Calculated properties

gaseous Al(OH)2⁺, singlet, cation of: dihydroxoaluminium
functional: ωB97X-D3(BJ)
remark: a structure keeps a stray imaginary mode
distance between the central Al atom and a coordinating O atom: 1.590 Å
O–Al–O valence angle: 180 deg

second transition state in the aqueous cleavage of the Al-O bond of Al(OH)F(H2O)-OAl(OH)2(H2O) (a cluster model of Al2O3) by H2O2 (keeping its O-O bond), 3 further explicit waters, etchant at 1 mol/L, a path on which the metal first binds the new group; at this point: 3 H transfers
functional: B3LYP-D4/C-PCM
length of the Al–O bond to the leaving group: 1.925 Å
unsigned wavenumber of the imaginary mode: 783 cm-1

gas-phase reaction Al(CH3)3 + Si(OOH)(OSiH3)3 → Al(OOSi(OSiH3)3)(CH3)2 + CH4, second reactant: a molecular model of a hydroperoxide; surface modeled: silica
functional: ωB97X-D3(BJ)
remark: the new group bends back onto the metal, which a surface may not allow
length of the newly formed Al–O bond in the first product: 1.83 Å
BO_Mayer(Al–O) of the new bond in product 1: 0.77
charge on Al in the first product from Hirshfeld population analysis: 0.51 e

an intermediate of the gas-phase reaction Al(CH3CH(CH3)O)(CH3)2 + SiH(OSiH3)3 → Al(Si(OSiH3)3)(CH3)2 + CH3CH(CH3)OH, singlet, whose only reacting bonds are the old Al-O and the new H-O; second reactant: a molecular model of a hydride; surface modeled: silica
functional: ωB97X-D3(BJ)
d(Al–O) for the bond broken by the reaction: 1.91 Å
aluminum-oxygen bond order from Mayer analysis for the bond that the reaction breaks: 0.58
d(H–Si) for the bond broken by the reaction: 2.22 Å
hydrogen-silicon bond order from Mayer analysis for the bond that the reaction breaks: 0.27
r(Al–Si) for the bond made in the reaction: 3.13 Å
Al-Si MBO (bond formed on reaction): 0.03

transition state of the gas-phase reaction Al(CH3CH(CH3)O)(CH3)2 + Si(CH3)(OSiH3)3 → Al(CH3)3 + Si(OSiH3)3(OCH(CH3)2), singlet path; second reactant: a molecular model of a methyl; surface modeled: a low-k organosilicate
functional: ωB97X-D3(BJ)
remark: another of the model's groups binds in the highest saddle, which may lie too low
d(Al–O) of the breaking bond: 1.80 Å
MBO of the breaking Al–O bond: 0.69
d(Si–C) of the breaking bond: 2.02 Å
MBO of the breaking Si–C bond: 0.83
length of the developing aluminum–carbon bond: 2.27 Å
Mayer bond order of the forming Al-C bond: 0.40

third transition state in the aqueous cleavage of the Al-O bond of Al(OH)2(H2O)-OSi(OH)3 (a cluster model of a silicate of Al) by acetic acid, 3 further explicit waters, etchant at 1 mol/L, a path on which the metal first binds the new group; at this point: Al-O breaks
functional: B3LYP-D4/C-PCM
length of the Al–O bond to the leaving group: 2.935 Å
unsigned wavenumber of the imaginary mode: 62 cm-1

transition state of the gas-phase reaction Al(CH3CH(CH3)O)(CH3)2 + SiCl(OSiH3)3 → Al(CH3)2Cl + Si(OSiH3)3(OCH(CH3)2), singlet path; second reactant: a molecular model of a chloride; surface modeled: silica
functional: ωB97X-D3(BJ)
d(Al–O) of the breaking bond: 1.77 Å
MBO of the breaking Al–O bond: 0.79
d(Si–Cl) of the breaking bond: 2.13 Å
MBO of the breaking Si–Cl bond: 0.89
length of the developing aluminum–chlorine bond: 2.44 Å
Mayer bond order of the forming Al-Cl bond: 0.41

second intermediate in the aqueous cleavage of the Al-O bond of Al(OH)2(H2O)-OAl(OH)2(H2O) (a cluster model of Al2O3) by oxalic acid, 3 further explicit waters, etchant at 1 mol/L, a path on which the metal first binds the new group; at this point: with the bond whole and a new group other than water on the metal
functional: B3LYP-D4/C-PCM
length of the Al–O bond to the leaving group: 1.857 Å

transition state in the aqueous cleavage of the Al-O bond of Al(OH)F(H2O)-OAl(OH)2(H2O) (a cluster model of Al2O3) by acid hydrolysis with H3O⁺, 3 further explicit waters, etchant at 1 mol/L, hydrolysis; at this point: Al-O breaks
functional: B3LYP-D4/C-PCM
length of the Al–O bond to the leaving group: 2.897 Å
unsigned wavenumber of the imaginary mode: 91 cm-1

gas-phase protolysis Al(N(CH3)2)3 + HCOOH → Al(N(CH3)2)2(HCOO) + HN(CH3)2
functional: ωB97X-D3(BJ)
length of the newly formed Al–O bond in the first product: 1.94 Å
BO_Mayer(Al–O) of the new bond in product 1: 1.20
charge on Al in the first product from Hirshfeld population analysis: 0.56 e
new H–N bond length in the second product: 1.01 Å
MBO(H–N) for the new bond in the second product: 0.98

product complex of the gas-phase reaction Al(CH3CH(CH3)O)(CH3)2 + SiCl(OSiH3)3 → Al(CH3)2Cl + Si(OSiH3)3(OCH(CH3)2), singlet; second reactant: a molecular model of a chloride; surface modeled: silica
functional: ωB97X-D3(BJ)
d(Al–O) for the bond broken by the reaction: 1.96 Å
aluminum-oxygen bond order from Mayer analysis for the bond that the reaction breaks: 0.46
d(Si–Cl) for the bond broken by the reaction: 3.35 Å
silicon-chlorine bond order from Mayer analysis for the bond that the reaction breaks: 0.08
r(Al–Cl) for the bond made in the reaction: 2.18 Å
Al-Cl MBO (bond formed on reaction): 0.90

the transition state of the gas-phase ligand exchange MoO2(acac)2 + AlH3 → MoH(O)2(acac) + AlH2(acac), singlet path; acac: acetylacetonate
functional: ωB97X-D3(BJ)
length of the developing aluminum–oxygen bond: 2.45 Å
Mayer bond order of the forming Al-O bond: 0.11

gas-phase formation of AlH(HCOO)(CH$_3$) and CH$_4$ from AlH(CH$_3$)$_2$ and HCOOH by protonolysis
functional: ωB97X-D3(BJ)
length of the newly formed Al–O bond in the first product: 1.93 Å
BO_Mayer(Al–O) of the new bond in product 1: 1.19
charge on Al in the first product from Hirshfeld population analysis: 0.52 e
new H–C bond length in the second product: 1.10 Å
MBO(H–C) for the new bond in the second product: 1.00

Al-O scission intermediate (Al$_2$O$_3$ model cluster: Al(OH)$_2$(H$_2$O)-OAl(OH)$_2$(H$_2$O), etchant: HCl, solvent: water), 3 further explicit waters, etchant at 1 mol/L, its parts already together, a path on which the metal first binds the new group; at this point: with the bond whole and a new group other than water on the metal
functional: B3LYP-D4/C-PCM
length of the Al–O bond to the leaving group: 1.916 Å
interatomic distance between Al and Cl in the new bond: 2.337 Å
∠(new bond, bond to LG): 89 deg

gas-phase reaction Al(CH3CH(CH3)O)(CH3)2 + cyclo[CH2SiH2CH2SiH2] → Al(CH2SiH2CH2SiH2OCH(CH3)2)(CH3)2, second reactant: a molecular model of a carbosilane ring of two Si; surface modeled: a low-k organosilicate
functional: ωB97X-D3(BJ)
Al–O interatomic distance for the bond that reacts in the first reactant: 1.70 Å
first-reactant Mayer bond order for the Al–O bond that undergoes reaction: 1.14
Hirshfeld stockholder charge of the first reactant's aluminum atom: 0.61 e
bond distance d(Si–C) (reactant 2, reacting bond): 1.89 Å
Mayer bond order of the reacting Si-C bond in the second reactant: 1.03
Hirshfeld stockholder charge on the Si atom where the second reactant reacts: 0.34 e

gaseous Al(OtBu)3
functional: PBE0-D3(BJ)
Al-O bond distance, center to ligand: 1.683 Å
q$_{IAO}$ of the central Al: 1.41 e
Q$_{Bader}$ of the central Al: 2.52 e

aqueous [AlF2(H2O)3-OH2]⁺, prior to attack on the bond marked by the dash
functional: B3LYP-D4/C-PCM
length of the Al–O bond to the leaving group: 1.964 Å

the intermediate in the aqueous cleavage of the Al-O bond of AlF2(H2O)-OAl(OH)2(H2O) (a cluster model of Al2O3) by HF with H3O⁺, 3 further explicit waters, etchant at 1 mol/L, its parts already together, a path on which the metal first binds the new group; at this point: with the bond whole and a new group other than water on the metal
functional: B3LYP-D4/C-PCM
length of the Al–O bond to the leaving group: 1.786 Å

an intermediate of the gas-phase ligand exchange Rh(acac)(cod) + AlH3 → RhH(cod) + AlH2(acac), singlet, with both the old and the new bonds; acac: acetylacetonate, cod: 1,5-cyclooctadiene
functional: ωB97X-D3(BJ)
r(Al–O) for the bond made in the reaction: 1.82 Å
Al-O MBO (bond formed on reaction): 0.72

third transition state in the aqueous cleavage of the Al-O bond of Al(OH)2(H2O)-OSi(OH)3 (a cluster model of a silicate of Al) by H2PO4⁻, 3 further explicit waters, etchant at 1 mol/L, a path on which the metal first binds the new group; at this point: Al-O breaks
functional: B3LYP-D4/C-PCM
length of the Al–O bond to the leaving group: 2.597 Å
unsigned wavenumber of the imaginary mode: 87 cm-1

the reactant complex of the gas-phase ligand exchange Rh(C2H4)2(acac) + Al(CH3)3 → Rh(C2H4)2(CH3) + Al(acac)(CH3)2, singlet; acac: acetylacetonate
functional: ωB97X-D3(BJ)
r(Al–O) for the bond made in the reaction: 1.98 Å
Al-O MBO (bond formed on reaction): 0.39

gas-phase reaction Al(CH3CH(CH3)O)(CH3)2 + cyclo[OSiH2OSiH2OSiH2] → Al(OSiH2OSiH2OSiH2OCH(CH3)2)(CH3)2, second reactant: a molecular model of a siloxane ring of three Si; surface modeled: silica
functional: ωB97X-D3(BJ)
remark: the new group bends back onto the metal, which a surface may not allow; the bond is only partly broken in the product
distance in the product between the formerly bonded Al and O atoms: 1.96 Å
Mayer's bond order for the ruptured aluminum-oxygen bond in the reaction product: 0.43
length of the new aluminum–oxygen bond in the reaction product: 1.75 Å
Mayer's bond order for the new aluminum-oxygen bond in the reaction product: 0.96
length of the new silicon–oxygen bond in the reaction product: 1.68 Å
Mayer's bond order for the new silicon-oxygen bond in the reaction product: 0.92

the gas-phase reaction Al(CH3)3 + SiH3OH → Al(OSiH3)(CH3)2 + CH4, second reactant: a molecular model of a lone silanol, in its smallest model; surface modeled: silica
functional: ωB97X-D3(BJ)
length of the newly formed Al–O bond in the first product: 1.70 Å
BO_Mayer(Al–O) of the new bond in product 1: 1.10
charge on Al in the first product from Hirshfeld population analysis: 0.65 e
new H–C bond length in the second product: 1.10 Å
MBO(H–C) for the new bond in the second product: 1.00

the intermediate in the aqueous cleavage of the Al-O bond of Al(OH)2(H2O)-OSi(OH)3 (a cluster model of a silicate of Al) by Cl⁻, 3 further explicit waters, etchant at 1 mol/L, a path on which the metal first binds the new group; at this point: with the bond whole and a new group other than water on the metal
functional: B3LYP-D4/C-PCM
length of the Al–O bond to the leaving group: 2.018 Å
interatomic distance between Al and Cl in the new bond: 2.427 Å
∠(new bond, bond to LG): 179 deg